Computed values

compound  space group  system  method  remark  result
CsNiO2  C2/m  temperature: 300  DFT-HSE06  without scattering by spins  largest principal value of the lattice thermal conductivity tensor at room temperature (HSE06, phonon BTE) 9.45 W/mK; direction-averaged LTC in the isotopically pure limit at room temperature (phonon BTE at the HSE06 level) 3.79 W/mK; κ$_{lat}$ (a axis, 300 K, HSE06 BTE) 0.82 W/mK; κ$_{ph}$,b (300 K, HSE06 BTE) 0.70 W/mK; phonon thermal conductivity along c at room temperature from Boltzmann transport calculations with the HSE06 hybrid functional 9.45 W/mK
monoclinic Mo$_2$O$_8$Zr  C2/m  -  G₀W₀@r2SCAN  -  calculated E$_g$,dir − E$_g$ (G0W0, no excitonic effects) 0.17 eV